formula & space group & case & functional & computed energy band gap [eV] \\
\hline
BSeF & R3m, no. 160 & - & rev-vdW-DF2 & 3.1 \\
Rb₄HCl₂Br & P2/m, no. 10 & under uniaxial strain of -1% in the [100] direction & rSCAN & 3.8 \\
AgScGeO₄ & I4̄, no. 82 & - & HSE06 & 3.6 \\
MgHg3S2Te2 & Pm & - & rVV10 & 0.0 \\
Sr₂MgP₂ & Cmc2₁, no. 36 & - & HSE06 & 2.0 \\
ScAgSSe & R3m, no. 160 & - & HSE06 & 2.0 \\
Zn₃AsBrCl₂ & Pm, no. 6 & - & HSE06 & 2.1 \\
LaAlB₂O₆ & R3̄, no. 148 & - & HSE12 & 7.6 \\